Computed values

1. HfZrV2S8 in C2/m: PET-OMat-S (machine-learned potential) (remark: doubtful: it includes the strain energy of another functional's geometry) mixing energy relative to HfVS4 and ZrVS4 in the P2/m structure 0.034 meV/atom